Calculated properties

Calculations on KMn₂SbTe (space group I4mm, no. 107) with r2SCAN yield a density of 4.49 g/cm³, an energy above competing phases of -9 meV/atom and a cohesive energy of 3.08 eV/atom.

Calculations on PdPtAu (space group P4mm) with PBE yield a volume of 16.2 Å³ per atom.

Calculations on ScCrN₂ (space group R-3m, no. 166) with PBE yield a magnetic moment of 0.00 μB per atom.

Calculations on Au₃In₂ (space group P-3m1, no. 164) with r2SCAN yield a volume of 21.2 Å³ per atom.

Calculations on YHSe (space group P6₃/mmc, no. 194) with HSEsol yield a calculated least direct gap of 2.60 eV, a density of 5.80 g/cm³ and an energy above competing phases of 31 meV/atom.

Calculations on Na₂Li₂SnO₄ (space group Cmcm, no. 63) with r2SCAN yield a magnetic moment of 0.00 μB per atom.

With r2SCAN, we obtain for GdCo2S (space group P4mm) a volume of 16.4 Å³ per atom.

With HSE06, we obtain for LiCaAlN₂ (space group P2₁/c, no. 14) a calculated band gap of 4.02 eV.

Calculations on LiBaVO₄ (space group P6₃, no. 173) with HSE06 yield a calculated least direct gap of 5.59 eV.

With r2SCAN, we obtain for Na₂Fe(SO₄)₂ (space group P-1, no. 2) a magnetic moment of 0.00 μB per atom.

Calculations on Th₃Pd₃Sb₄ (space group I-43d, no. 220) with r2SCAN yield a density of 10.25 g/cm³ and a cohesive energy of 5.18 eV/atom.

Calculations on CaAu₄Bi (space group F-43m, no. 216) with r2SCAN yield a volume of 21.3 Å³ per atom.

Calculations on BaCd(CO₃)₂ (space group R-3c, no. 167) with HSE06 yield a formation energy of -1.87 eV per atom.

With an optimally tuned hybrid with spin-orbit coupling, we obtain for K2Mg2BiSb (space group P4/nmm) a calculated band gap of 1.06 eV.

Calculations on Ba₂CrAmO₆ (space group Fm-3m, no. 225) with r2SCAN+U yield a largest atomic moment of 3.85 μB, a magnetisation of 0.08 T and a lead of parallel spins over the best other order of -50 meV per magnetic atom.

With r2SCAN+U, we obtain for SrBiMn2O6 (space group P21/m) a volume of 11.5 Å³ per atom.

With PBE, we obtain for Ag4Sn3Se5 (space group R3m) a density of 6.47 g/cm³, an energy above competing phases of 47 meV/atom and a cohesive energy of 2.95 eV/atom.

Calculations on Fe(OH)2F (space group Cc) with r2SCAN+U yield a volume of 9.0 Å³ per atom.

With a learned potential, which relaxed it where DFT didn't, we obtain for KBaMn₂Sb₄ (space group Pm, no. 6) a volume, as a learned potential alone relaxes it of 31.83 Å³ per atom, a formation energy, as a learned potential alone relaxes it of -0.462 eV per atom and an energy above rivals, as a learned potential alone relaxes it of 68 meV per atom.

With r2SCAN, we obtain for PbZr₃O₈ (space group P1, no. 1) a formation energy of -3.01 eV per atom.

Calculations on UReC2 (space group Pnma) with r2SCAN yield a largest atomic moment of 0.94 μB, a magnetisation of 0.27 T, a size of the spin polarisation at Fermi level of 70 % and a lead of parallel spins over the best other order of 9 meV per magnetic atom.

Calculations on Ba2ZnAl3Si4 (space group P-4m2) (no spin) with r2SCAN yield a bulk modulus of 42 GPa.

With HSE06, we obtain for PdBr₂ (space group R-3m, no. 166) a calculated band gap of 1.73 eV.

With r2SCAN+rVV10, we obtain for RbSbBr6 (space group F-43m) a density of 3.91 g/cm³, an energy above competing phases of 30 meV/atom and a cohesive energy of 2.44 eV/atom.

With r2SCAN+U, we obtain for AgCoF₄ (space group Cmcm, no. 63) a largest atomic moment of 3.02 μB, a magnetisation of 0.00 T and a lead of parallel spins over the best other order of -122 meV per magnetic atom.

With r2SCAN, we obtain for RbCuWS₄ (space group I-4, no. 82) a shear modulus of 11 GPa and a Young's modulus of 27 GPa.

Calculations on BeAl₂S₄ (space group I-42m, no. 121) with HSE06 yield a calculated least direct gap of 3.97 eV.

Calculations on KCu4Sb2 (space group R-3m) with r2SCAN yield a formation energy of -0.17 eV per atom.

With r2SCAN, we obtain for LiAgF₃ (space group Pca2₁, no. 29) a density of 4.49 g/cm³, an energy above competing phases of 44 meV/atom and a cohesive energy of 3.44 eV/atom.

Calculations on Ba₂IBrF₂ (space group P4mm, no. 99) with r2SCAN yield a magnetic moment of 0.00 μB per atom.

Calculations on antiperovskite Cr3GaN (space group Pm-3m) (double counting: fixed, kelvin: 600) with PBEsol+DMFT at 600 K with a fixed double counting, paramagnetic yield a paramagnet's gap by DMFT of 0.0 eV, a mass enhancement by DMFT of 1.6, an electronic heat capacity coefficient γ by DMFT, per formula unit of 19.6 mJ/(mol K²), a paramagnet's largest lasting local moment along one axis by DMFT of 0.6 μB and a largest instantaneous local moment along one axis by DMFT of 2.09 μB.

With r2SCAN+U+rVV10, we obtain for CsCr₂F₆ (space group Imma, no. 74) a volume of 15.7 Å³ per atom.